| compound | space group | theory | result |
|---|---|---|---|
| Fr₂Po₃Th | C2/m | r²SCAN+rVV10 | nearest neighbours (Th–Po) 3.24 Å; nearest neighbours (Fr–Po) 3.73 Å |
| Cr₄MoPt | F4̄3m | r²SCAN | sizes of spin moments (with spin-orbit coupling, Cr) 0.79 μB |
| Fr₂O₃Rh | Cmcm | HSE | sizes of the largest moments within atomic spheres (Rh) 0.44 μB; sizes of the largest moments within atomic spheres (O) 0.20 μB |
| Ba4YNp3O12 | C2/m | r²SCAN | nearest neighbours (Np–O) 2.10 Å; nearest neighbours (Y–O) 2.25 Å; nearest neighbours (Ba–O) 2.68 Å |
| Ce₂NpS₆Tl₃ | C2/m | r²SCAN+rVV10 | formation energy -1.62 eV/atom |
| Cl₆H₈N₂Pu | Fm3̄m | r²SCAN+rVV10 | formation energy -1.13 eV/atom |
| LaRhSe₃ | Pnma | r²SCAN | hole mass (along b) 0.40 m_e; hole mass (along a) 0.96 m_e; hole mass (along c) 1.3 m_e |
| Ni₂Sn₄Y₃ | C2/m | r²SCAN | absorption of a small sphere in water (400 to 700 nm) 16 μm²/μm³; absorption of a small sphere in water (700 to 1350 nm) 6.8 μm²/μm³ |
| Al₂Ba₃Sn₄ | C2/m | r²SCAN | reflectance (450 nm) 54 %; reflectance (550 nm) 51 %; reflectance (633 nm) 49 %; reflectance (650 nm) 48 % |
| Al₂PuCmO₆ | Cm | r²SCAN | site moments (Pu) -4.46 μB; site moments (Cm) 6.45 μB |
| C₂₀H₂₄BrNO₃ | P1 | r²SCAN+rVV10 shifted to the HSE06 gap | refractive index at 589 nm (at 49° from b) 1.59; refractive index at 589 nm (at 46° from c) 1.73; refractive index at 589 nm (at 47° from c) 1.97 |
| La₃Pt₇Si₄ | C2/m | r²SCAN | colour CIELAB (L*) 75; colour CIELAB (a*) -2; colour CIELAB (b*) -1; colour CIELAB (C*) 2 |